DFT results

According to DD-r2SCANH with spin-orbit coupling, ScSI (Pmmn) (on the r2SCAN+rVV10 structure) has a computed band gap of 2.9 eV.